GGA-PBEsol predicts that Ti2Mo2Si3Ge [Pm] (ε_biax = -0.5% in the (001) plane) has a cell volume per atom of 14.7 Å³/atom.